Compound & Space group & System & Theory & Bandgap of the input band structure (HSE06 with SOC) [eV] \\
\hline
HgZn$_{3}$Te$_{4}$ & I$\bar{4}$2m, tetragonal & temperature: 600, bands: hse06, carriers: electrons, doping: 19 & r2SCAN's bands fitted to HSE06's (with spin-orbit coupling) & 1.36 \\
Sr$_{5}$Cu$_{2}$O$_{8}$ & I4/mmm, tetragonal & - & r2SCAN's bands fitted to HSE06's (with spin-orbit coupling) & 2.00 \\
Sc$_{4}$Al$_{4}$O$_{11}$ & P1, triclinic & - & r2SCAN's bands fitted to HSE06's (with spin-orbit coupling) & 2.60 \\
Mg$_{5}$Te$_{4}$S & I$\bar{4}$m2, tetragonal & - & r2SCAN's bands fitted to HSE06's (with spin-orbit coupling) & 2.78 \\
Rb$_{2}$Sn$_{2}$S$_{3}$ & P2$_{1}$/c, monoclinic & temperature: 600, bands: hse06, carriers: holes, doping: 19 & r2SCAN's bands fitted to HSE06's (with spin-orbit coupling) & 2.47 \\
CdIn$_{2}$GeN$_{4}$ & I$\bar{4}$2m, tetragonal & - & r2SCAN's bands fitted to HSE06's (with spin-orbit coupling) & 1.18 \\
Y$_{3}$AlO$_{6}$ & Cmc2$_{1}$, orthorhombic & - & r2SCAN's bands fitted to HSE06's (with spin-orbit coupling) & 6.10 \\
cadmium germanium diphosphide chalcopyrite & - & - & r2SCAN's bands fitted to HSE06's (with spin-orbit coupling) & 1.75 \\